Simulation summary

Compound & Symmetry & Method & Calculated smallest direct band-gap energy E$_{g}$,dir [eV] \\
\hline
BaMgZnP$_{2}$ & P3m1, No. 156 & HSE06 & 1.94 \\
Ca3MgB8O16 & P21 & HSE06 & 8.44 \\